First-principles data

We ran DFT (r2SCAN) on Nb2MoCu (P4/mmm) and found that its lattice constant a is 3.257 Å, its lattice constant c is 5.985 Å, its density is 9.032 g/cm³ and its mean distance to the nearest neighbour is 2.743 Å.